formula & space group & theory & result \\
\hline
monoclinic C$_{12}$H$_{14}$CdN$_{4}$O$_{7}$S & Cc & r2SCAN with spin–orbit coupling & VB spin splitting 0.00 meV; spin-splitting energy ΔE (CB) 0.00 meV \\
orthorhombic WO(P$_{2}$O$_{7}$) & Pnma & r2SCAN with spin–orbit coupling & VB spin splitting 0.00 meV; valence-band linear Rashba/Dresselhaus spin-splitting coefficient 0.00 eV Å; spin-splitting energy ΔE (CB) 0.00 meV; conduction-band spin-splitting constant α 0.00 eV Å \\
Mg2VO3(PO4) & Cm & r2SCAN with spin–orbit coupling & VB spin splitting 0.00 meV; spin-splitting energy ΔE (CB) 1 meV \\
monoclinic V$_{2}$OF$_{8}$ & P2/c & r2SCAN with spin–orbit coupling & VB spin splitting 0.00 meV; valence-band linear Rashba/Dresselhaus spin-splitting coefficient 0.00 eV Å; spin-splitting energy ΔE (CB) 0.00 meV; conduction-band spin-splitting constant α 0.00 eV Å \\
triclinic C$_{14}$H$_{15}$O$_{22}$S$_{4}$Sc$_{3}$ & P-1 & r2SCAN with spin–orbit coupling & VB spin splitting 0.00 meV; valence-band linear Rashba/Dresselhaus spin-splitting coefficient 0.00 eV Å; spin-splitting energy ΔE (CB) 0.00 meV; conduction-band spin-splitting constant α 0.00 eV Å \\
tetragonal Bi$_{2}$InO$_{4}$Br & P4/mmm & r2SCAN with spin–orbit coupling & VB spin splitting 0.00 meV; valence-band linear Rashba/Dresselhaus spin-splitting coefficient 0.00 eV Å; spin-splitting energy ΔE (CB) 0.00 meV; conduction-band spin-splitting constant α 0.00 eV Å \\
monoclinic ZrSnSe$_{3}$ & C2/m & r2SCAN with spin–orbit coupling & VB spin splitting 0.00 meV; valence-band linear Rashba/Dresselhaus spin-splitting coefficient 0.00 eV Å; spin-splitting energy ΔE (CB) 0.00 meV; conduction-band spin-splitting constant α 0.00 eV Å \\
monoclinic CaAlH$_{5}$ (calcium aluminum pentahydride) & P2$_{1}$/c & r2SCAN with spin–orbit coupling & VB spin splitting 0.00 meV; valence-band linear Rashba/Dresselhaus spin-splitting coefficient 0.00 eV Å; spin-splitting energy ΔE (CB) 0.00 meV; conduction-band spin-splitting constant α 0.00 eV Å \\
Sn2GeF6 & P-1 & r2SCAN with spin–orbit coupling & VB spin splitting 0.00 meV; valence-band linear Rashba/Dresselhaus spin-splitting coefficient 0.00 eV Å; spin-splitting energy ΔE (CB) 0.00 meV; conduction-band spin-splitting constant α 0.00 eV Å \\
orthorhombic Tl$_{2}$Cu$_{2}$TiTe$_{4}$ & C222 & r2SCAN with spin–orbit coupling & VB spin splitting 61 meV; valence-band linear Rashba/Dresselhaus spin-splitting coefficient 0.47 eV Å; spin-splitting energy ΔE (CB) 280 meV \\
orthorhombic BaCa$_{2}$ZnO$_{4}$ & Cmcm & r2SCAN with spin–orbit coupling & VB spin splitting 0.00 meV; valence-band linear Rashba/Dresselhaus spin-splitting coefficient 0.00 eV Å; spin-splitting energy ΔE (CB) 0.00 meV; conduction-band spin-splitting constant α 0.00 eV Å \\
C11H13N5O5 & P1 & r2SCAN with spin–orbit coupling & VB spin splitting 0.00 meV; spin-splitting energy ΔE (CB) 0.00 meV \\
monoclinic NaTlCa$_{2}$Cl$_{8}$ & P2/m & r2SCAN with spin–orbit coupling & VB spin splitting 0.00 meV; valence-band linear Rashba/Dresselhaus spin-splitting coefficient 0.00 eV Å; spin-splitting energy ΔE (CB) 0.00 meV; conduction-band spin-splitting constant α 0.00 eV Å \\
orthorhombic Li$_{2}$AgNbS$_{4}$ & Pmn2$_{1}$ & r2SCAN with spin–orbit coupling & VB spin splitting 17 meV; valence-band linear Rashba/Dresselhaus spin-splitting coefficient 0.13 eV Å; spin-splitting energy ΔE (CB) 0.00 meV \\
triclinic C$_{17}$H$_{15}$ClN$_{2}$O$_{5}$ & P-1 & r2SCAN with spin–orbit coupling & VB spin splitting 0.00 meV; valence-band linear Rashba/Dresselhaus spin-splitting coefficient 0.00 eV Å; spin-splitting energy ΔE (CB) 0.00 meV; conduction-band spin-splitting constant α 0.00 eV Å \\
moëloite (Pb$_{6}$Sb$_{6}$S$_{17}$) & - & r2SCAN with spin–orbit coupling & VB spin splitting 0.00 meV; valence-band linear Rashba/Dresselhaus spin-splitting coefficient 0.05 eV Å; spin-splitting energy ΔE (CB) 0.00 meV \\
monoclinic Ag$_{2}$ZrSe$_{2}$S & C2/m & r2SCAN with spin–orbit coupling & VB spin splitting 0.00 meV; valence-band linear Rashba/Dresselhaus spin-splitting coefficient 0.00 eV Å; spin-splitting energy ΔE (CB) 0.00 meV; conduction-band spin-splitting constant α 0.00 eV Å \\
monoclinic Rb$_{2}$PbSeS & P2$_{1}$/m & r2SCAN with spin–orbit coupling & VB spin splitting 0.00 meV; valence-band linear Rashba/Dresselhaus spin-splitting coefficient 0.00 eV Å; spin-splitting energy ΔE (CB) 0.00 meV; conduction-band spin-splitting constant α 0.00 eV Å \\
monoclinic Sr$_{2}$CaPbSe$_{4}$ & P2/m & r2SCAN with spin–orbit coupling & VB spin splitting 0.00 meV; valence-band linear Rashba/Dresselhaus spin-splitting coefficient 0.00 eV Å; spin-splitting energy ΔE (CB) 0.00 meV; conduction-band spin-splitting constant α 0.00 eV Å \\
rhombohedral TiS$_{2}$ (titanium disulfide) & R-3m & r2SCAN with spin–orbit coupling & VB spin splitting 0.00 meV; valence-band linear Rashba/Dresselhaus spin-splitting coefficient 0.00 eV Å; spin-splitting energy ΔE (CB) 0.00 meV; conduction-band spin-splitting constant α 0.00 eV Å \\
rhombohedral Tl$_{6}$UO$_{12}$ & R-3 & r2SCAN with spin–orbit coupling & VB spin splitting 0.00 meV; valence-band linear Rashba/Dresselhaus spin-splitting coefficient 0.00 eV Å; spin-splitting energy ΔE (CB) 0.00 meV; conduction-band spin-splitting constant α 0.00 eV Å \\
monoclinic FrSc$_{5}$S$_{8}$ & C2/m & r2SCAN with spin–orbit coupling & VB spin splitting 0.00 meV; valence-band linear Rashba/Dresselhaus spin-splitting coefficient 0.00 eV Å; spin-splitting energy ΔE (CB) 0.00 meV; conduction-band spin-splitting constant α 0.00 eV Å \\
Cs3RbMo2S8 & P-3m1 & r2SCAN with spin–orbit coupling & VB spin splitting 0.00 meV; valence-band linear Rashba/Dresselhaus spin-splitting coefficient 0.00 eV Å; spin-splitting energy ΔE (CB) 0.00 meV; conduction-band spin-splitting constant α 0.00 eV Å \\
ScPSe2S2 & P-1 & r2SCAN with spin–orbit coupling & VB spin splitting 0.00 meV; valence-band linear Rashba/Dresselhaus spin-splitting coefficient 0.00 eV Å; spin-splitting energy ΔE (CB) 0.00 meV; conduction-band spin-splitting constant α 0.00 eV Å \\